| Crystal | System | Theory | Remark | Thermochemical threshold at 0 K [eV] |
|---|---|---|---|---|
| the gas-phase dissociative ionization e⁻ + Ga(CF3)2 → Ga(CF3) + CF3⁺ + 2 e⁻ | - | ωB97M-V//ωB97X-D3(BJ) | not checked against measurements | 10.04 |
| gas-phase dissociative ionization e⁻ + BCl2(acac) → BCl2⁺ + acac + 2 e⁻ | acac: acetylacetonato | r2SCAN-D4//ωB97X-D3(BJ) | not checked against measurements | 12.97 |